1. amorphous SiO2 film surface with an areal OH density of 4.1/nm², NH3 adsorbed on a full inhibitor layer of bis(dimethylamino)dimethylsilane (bound by SiMe2(NMe2)2 + H* → SiC4H12N* + C2H7N; 2.1 per nm²), A = 1.45 nm², P = 10 Pa: transition-state theory on ωB97M-V//r2SCAN+rVV10 (remark: r2SCAN+rVV10 missed its lab check on layers' densities and losses; one patch of a glass that a learned potential made; the slab has a lower form) log10 of the equilibrium fractional coverage by the intact molecule, ignoring reactions (250 °C) -8.6
2. non-crystalline Si3N4 with 4.3 surface NH2 and 4.3 surface NH per square nanometer, HfCl4 adsorbed on a full inhibitor layer of acetylacetone (enol) (bound by Hacac + NH2* → C5H7O2* + NH3; 3.4 per nm²), A = 1.16 nm², P = 10 Pa: transition-state theory on r2SCAN+rVV10 (remark: not checked against measurements; one patch of a glass that a learned potential made; the slab has a lower form; with estimated vibrations) log10 of the equilibrium fractional coverage by the intact molecule, ignoring reactions (250 °C) -0.6
3. amorphous HfO2 film surface with an areal OH density of 6.7/nm², HfCl4 adsorbed on a full inhibitor layer of bis(dimethylamino)dimethylsilane (bound by SiMe2(NMe2)2 + H* → SiC4H12N* + C2H7N; 1.7 per nm²), less one molecule per cell,, A = 1.19 nm², P = 10 Pa: transition-state theory on r2SCAN+rVV10 (remark: not checked against measurements; one patch of a glass that a learned potential made; with estimated vibrations) log10 of the equilibrium fractional coverage by the intact molecule, ignoring reactions (250 °C) 0.0
4. bare TiN(100), H2O adsorbed on a full inhibitor layer of aniline (bound by aniline → C6H6N* + ½ H2; 4.5 per nm²), 1.78 nm² cell, gas at 10 Pa: transition-state theory on optB88-vdW//r2SCAN+rVV10 (remark: r2SCAN+rVV10 missed its lab check on layers' densities and losses) log10 of the equilibrium fractional coverage by the intact molecule, ignoring reactions (250 °C) -1.8
5. amorphous Al2O3 with 7.2 OH per nm², 1,3-diisopropylimidazol-2-ylidene adsorbed, 2.22 nm² cell, gas at 10 Pa: transition-state theory on optB88-vdW//r2SCAN+rVV10 (remark: not checked against measurements; one patch of a glass that a learned potential made; the slab has a lower form) log10 of the equilibrium fractional coverage by the intact molecule, ignoring reactions (250 °C) 0.0
6. bare Ru(0001), tetrakis(dimethylamido)titanium adsorbed on a full inhibitor layer of (dimethylamino)trimethylsilane (bound by SiMe3(NMe2) → SiC5H14N* + ½ H2; 1.9 per nm²), 1.57 nm² cell, gas at 10 Pa: transition-state theory on optB88-vdW//r2SCAN+rVV10 (remark: not checked against measurements; with estimated vibrations) log10 of the equilibrium fractional coverage by the intact molecule, ignoring reactions (250 °C) -7.6
7. clean (110) surface of tungsten, HfCl4 adsorbed on a full inhibitor layer of butyltrihydroxysilane (bound by Si(nBu)(OH)3 → SiC4H11O3* + ½ H2; 5.4 per nm²), A = 1.48 nm², P = 10 Pa: transition-state theory on r2SCAN+rVV10 (remark: not checked against measurements; with estimated vibrations) log10 of the equilibrium fractional coverage by the intact molecule, ignoring reactions (250 °C) -9.8
8. bare Cu(111), trichloro(propyl)silane adsorbed, 0.88 nm² cell, gas at 10 Pa: transition-state theory on optB88-vdW//r2SCAN+rVV10 (remark: not checked against measurements) log10 of the equilibrium fractional coverage by the intact molecule, ignoring reactions (250 °C) -6.5